Computed values

With DFT (r2SCAN), we obtain for Rh$_{2}$Si [Pnma] (Co$_{2}$Si-type, b < a < c, uniaxial tension along [100], all other stress components relaxed) a length of the most stretched Rh–Rh bond at 12.5% tensile strain of 3.271 Å, a length of the most stretched Rh–Rh bond at 15% tensile strain of 3.346 Å, a length of the most stretched Rh–Rh bond at 17.5% tensile strain of 3.416 Å, a length of the most stretched Rh–Rh bond at 18.8% tensile strain of 3.449 Å, a length of the most stretched Rh–Rh bond at 20% tensile strain of 3.482 Å and a length of the most stretched Rh–Rh bond at 22.5% tensile strain of 3.547 Å.